DFT results

Task: estimate the r2SCAN meta-GGA result for CoPtAgCu in Pmm2 (on the lattice of CoNiAgCu).
Answer: ⟨d_NN⟩ 2.527 Å and mean distance d_avg of the 12 nearest atoms from the Pt site 2.625 Å

Task: estimate the HSE06 hybrid DFT result for Cd6Zn2Se5Te3 in P3m1 (+0.75% shear strain between [0001] and [1-100]).
Answer: ⟨d_NN⟩ 2.632 Å, smallest first-neighbour distance of selenium 2.468 Å and maximum distance from Se to its first-shell neighbors 2.673 Å

Task: estimate the r2SCAN meta-GGA result for SrNi3O4 in Pm-3n (on the lattice of CaNi3O4).
Answer: ⟨d_NN⟩ 1.966 Å and mean distance d_avg of the 8 nearest atoms from the Sr site 2.342 Å

Task: estimate the DFT (PBEsol) result for Pd6NiBi in P4/mmm (+2% uniaxial strain along [001], other dimensions held).
Answer: ⟨d_NN⟩ 2.723 Å, smallest first-neighbour distance of palladium 2.693 Å and maximum distance from Pd to its first-shell neighbors 2.899 Å

Q: What does r2SCAN meta-GGA give for BaYNaSe3 in Cmcm (on the lattice of BaYAgSe3)?
A: The ⟨d_NN⟩ is 2.783 Å and the mean distance d_avg of the 4 nearest atoms from the Na site is 2.645 Å.

Task: estimate the r2SCAN meta-GGA result for CaRhFeAsP in Imm2 (shear strain of +0.75% between the [010] and [001] directions).
Answer: ⟨d_NN⟩ 2.452 Å, smallest first-neighbour distance of arsenic 2.388 Å and maximum distance from As to its first-shell neighbors 2.996 Å

Q: What does DFT (PBEsol) give for Ca4MgZn3Ge4 in Imm2 (cell parameters taken from Ba4MgZn3Ge4)?
A: The ⟨d_NN⟩ is 2.817 Å and the mean distance d_avg of the 12 nearest atoms from the Ca site is 3.516 Å.

Q: What does r2SCAN meta-GGA give for a free-standing 2D crystal of ScCl3?
A: The ⟨d_NN⟩ is 2.497 Å, the thickness t measured between outermost atomic centres is 2.840 Å, the lattice parameter a is 6.413 Å and the mean distance d_avg of the 6 nearest atoms from the Sc site is 2.497 Å.

Task: estimate the r2SCAN meta-GGA result for PbSb2O6 in P-31m ((0001) in-plane biaxial strain of -4.5%, no out-of-plane cell relaxation).
Answer: ⟨d_NN⟩ 2.014 Å, smallest first-neighbour distance of antimony 1.958 Å and maximum distance from Sb to its first-shell neighbors 1.958 Å

Task: estimate the r2SCAN meta-GGA result for Y6N5F in C2/m ((001) in-plane biaxial strain of +2%, no out-of-plane cell relaxation).
Answer: ⟨d_NN⟩ 2.390 Å, smallest first-neighbour distance of nitrogen 2.335 Å and maximum distance from N to its first-shell neighbors 2.522 Å

Task: estimate the r2SCAN meta-GGA result for SrPd4O8 in R-3m (cell parameters taken from SrNi4O8).
Answer: ⟨d_NN⟩ 2.018 Å and mean distance d_avg of the 6 nearest atoms from the Pd site 2.022 Å

Q: What does r2SCAN meta-GGA give for Pd3Au2Al in Cmmm ((001) in-plane biaxial strain of -3%, no out-of-plane cell relaxation)?
A: The ⟨d_NN⟩ is 2.628 Å, the smallest first-neighbour distance of palladium is 2.578 Å and the maximum distance from Pd to its first-shell neighbors is 3.198 Å.

Q: What does r2SCAN meta-GGA give for InGa5P3Sb3 in P3m1 (cell parameters taken from InAl5P3Sb3)?
A: The ⟨d_NN⟩ is 2.485 Å and the mean distance d_avg of the 4 nearest atoms from the Ga site is 2.534 Å.

Task: estimate the r2SCAN meta-GGA result for Ti4AlSnC2 in P-6m2 (cell parameters taken from Ti4AlGeC2).
Answer: ⟨d_NN⟩ 2.281 Å and mean distance d_avg of the 12 nearest atoms from the Sn site 2.973 Å

Task: estimate the DFT (PBEsol) result for RbFeI3 in P63/mmc (↑↑↓↓ spin order).
Answer: ⟨d_NN⟩ 3.016 Å

Task: estimate the r2SCAN meta-GGA result for RbAu2As in Cmcm (cell parameters taken from CsAu2As).
Answer: ⟨d_NN⟩ 2.757 Å and mean distance d_avg of the 16 nearest atoms from the Rb site 4.057 Å